## Ti6VCrMn8 (space group I4/mmm)
r2SCAN results
remark: doubtful: the average over energy may be far from the value at the Fermi level itself, and can even change the other way
electronic DOS in a window of about ±0.4 eV centered on the Fermi energy: 0.910 states/eV per atom

## cubic tantalum carbide, Ca atom occupying a Ta lattice site (CaTa), site fraction 1/27
PBEsol results
electronic DOS in a window of about ±0.4 eV centered on the Fermi energy: 0.295 states/eV per atom

## Ti (space group P6/mmm)
mBEEF results
electronic DOS in a window of about ±0.4 eV centered on the Fermi energy: 1.049 states/eV per atom

## cubic LiTi3Co8Si4 (space group Pm-3m)
OFR2 results
remark: doubtful
electronic DOS in a window of about ±0.4 eV centered on the Fermi energy: 0.347 states/eV per atom

## trigonal NiIn6Bi2 (space group P31m), neutral Bi interstitial (Bi_i), 27-atom simulation cell
HSE06 results
remark: doubtful: the cell, or its vacuum, may be too small for this result
electronic DOS in a window of about ±0.4 eV centered on the Fermi energy: 0.378 states/eV per atom

## trigonal TiTa4NbC6 (space group P3m1)
HSE06 results
electronic DOS in a window of about ±0.4 eV centered on the Fermi energy: 0.273 states/eV per atom

## Nb2Ru (space group Fmmm)
LDA results
remark: doubtful: the average over energy may be far from the value at the Fermi level itself, and can even change the other way
electronic DOS in a window of about ±0.4 eV centered on the Fermi energy: 0.874 states/eV per atom

## HfNbSn2S8, two-dimensional structure
HSE12s results
electronic DOS in a window of about ±0.4 eV centered on the Fermi energy: 0.240 states/eV per atom

## Sc3Rh2Al (space group P4/mmm)
r2SCAN results
electronic DOS in a window of about ±0.4 eV centered on the Fermi energy: 0.455 states/eV per atom

## monoclinic LaAu7Zn5 (space group C2)
r2SCAN results
electronic DOS in a window of about ±0.4 eV centered on the Fermi energy: 0.347 states/eV per atom

## tetragonal MgLaSn (space group I4/mmm)
LDA results
remark: doubtful: the average over energy may be far from the value at the Fermi level itself, and can even change the other way
electronic DOS in a window of about ±0.4 eV centered on the Fermi energy: 0.504 states/eV per atom

## trigonal Ta2TiC3 (space group P-3m1), Cl atom occupying a C lattice site (ClC) (site 4 of 4), site fraction 1/24
r²SCAN+SOC results
electronic DOS in a window of about ±0.4 eV centered on the Fermi energy: 0.236 states/eV per atom

## HfSeTe (space group Pm), Sb substituting for Se (site 2 of 4), 1 in 8
rVV10 results
electronic DOS in a window of about ±0.4 eV centered on the Fermi energy: 0.255 states/eV per atom

## trigonal Hf2NbS3Te3 (space group P3m1), neutral Hf interstitial (Hf_i), 36-atom simulation cell
HSE06+D3(BJ) results
electronic DOS in a window of about ±0.4 eV centered on the Fermi energy: 0.234 states/eV per atom

## cubic BaFeO3, Cd atom occupying a Fe lattice site (CdFe), site fraction 1/7
PBEsol results
electronic DOS in a window of about ±0.4 eV centered on the Fermi energy: 0.260 states/eV per atom
DOS spin polarization near EF: -31.63 %
net μ_spin per cell: 21.56 μB

## monoclinic Ta2Mo2Se7Te (space group Pm), neutral Mo-site vacancy (VMo) (next to 5 Se and 1 Te), 24-atom simulation cell
r²SCAN+D3(BJ) results
electronic DOS in a window of about ±0.4 eV centered on the Fermi energy: 0.422 states/eV per atom

## La2Cu4Zn3Ga (space group P-4m2), neutral Ga interstitial, 30-atom cell
r²SCAN+SOC results
electronic DOS in a window of about ±0.4 eV centered on the Fermi energy: 0.520 states/eV per atom

## tetragonal Y2NBi (space group P4/nmm)
PBEsol results
electronic DOS in a window of about ±0.4 eV centered on the Fermi energy: 0.142 states/eV per atom

## TaNbC (space group P3m1), neutral C vacancy, 27-atom cell
r2SCAN results
electronic DOS in a window of about ±0.4 eV centered on the Fermi energy: 0.426 states/eV per atom

## NbWGeSi3 (space group P4mm), neutral Ge vacancy, 24-atom cell
r2SCAN results
electronic DOS in a window of about ±0.4 eV centered on the Fermi energy: 0.406 states/eV per atom

## rhombohedral Ta3Nb4C7 (space group R-3m)
optB88-vdW results
electronic DOS in a window of about ±0.4 eV centered on the Fermi energy: 0.343 states/eV per atom

## trigonal Hf3Zr3VBi2 (space group P31m), neutral Zr-site vacancy (v_Zr), 27-atom simulation cell
PBEsol results
remark: doubtful: the average over energy may be far from the value at the Fermi level itself, and can even change the other way
electronic DOS in a window of about ±0.4 eV centered on the Fermi energy: 0.858 states/eV per atom

## La8AgCu2 (space group C2/m)
r2SCAN results
electronic DOS in a window of about ±0.4 eV centered on the Fermi energy: 1.009 states/eV per atom

## triclinic SrAg3Ga2 (space group P-1), neutral antisite Ga on the Sr sublattice (GaSr), 24-atom simulation cell
PBEsol results
electronic DOS in a window of about ±0.4 eV centered on the Fermi energy: 0.426 states/eV per atom